Computed values

| Compound | Symmetry | Case | Method | Remark | Result |
|---|---|---|---|---|---|
| NaNbWO$_6$ | P$\bar{4}$2$_1$m | +1% equibiaxial strain in (001) | DD-RSH-CAM | - | calculated band gap 4.96 eV |
| Mg$_3$ZnSe$_2$Te$_2$ | Pmm2 | - | PBEsol | - | energy of formation -0.87 eV/atom |
| HfZr3O8 | I-42m | +0.75% biaxial strain in the (100) plane | DD-RSH-CAM | - | onset of strong absorption (10 per μm) 6.952 eV; reflectance at 589 nm 12.30 %; refractive index at 589 nm 2.080; extinction coefficient at 589 nm 0.000; refractive index at 193 nm 2.541; extinction coefficient at 193 nm 0.000 |
| Cu6In2SnSb | P-6m2 | - | PET-OMat-S (machine-learned potential) | - | lowest optical phonon at the zone centre (negative if imaginary) 22.34 cm⁻¹ |
| Hf3N4 | Pnma | - | PBEsol | - | elastic Debye temperature 437.2 K |
| ZrTaSn2S8 | P2/m | - | r2SCAN+D3(BJ) | - | density 4.709 g/cm³; mean distance to the nearest neighbour 2.513 Å; lattice constant a 8.678 Å; lattice constant b 3.583 Å; lattice constant c 8.728 Å; β of the conventional cell 95.46 ° |
| Cs2NiF5 | P4/mmm | - | r2SCAN+rVV10 | - | volume 20.2 Å³/atom |
| Ni$_2$AgCu$_5$ | Pmm2 | - | HISS | - | density of states within about 0.2 eV of the Fermi level 0.273 states/eV per atom |
| Pb$_5$SiO$_8$ | P$\bar{1}$ | - | rev-vdW-DF2 | doubtful | hole mass (harmonic mean over directions) 1.144 m_e |
| Zr$_2$TiPtSe$_8$ | P2/m | - | r2SCAN+D3(BJ) | - | shortest distance from Zr to its first shell of neighbours 2.647 Å; longest distance from Zr to its first shell of neighbours 2.695 Å |
| W3Pt2 | P63/mmc | - | rMS-RPBEl | - | density of states within about 0.2 eV of the Fermi level 1.132 states/eV per atom |
| MoGaO$_2$ | R$\bar{3}$m | - | HSE06 | - | calculated band gap 0.00 eV |
| In$_2$MoWN$_6$ | R3 | - | optB88-vdW | - | mean electron mass 0.90 m_e |
| Pd$_5$Cu$_3$ | C2/m | - | r2SCAN | - | shortest distance from Pd to another atom 2.446 Å |
| CuAgB$_2$S$_4$ | I$\bar{4}$ | - | r2SCAN | - | calculated smallest direct gap 2.264 eV |
| MgCoIrSn | F$\bar{4}$3m | - | PBEsol | - | volume 14.8 Å³/atom |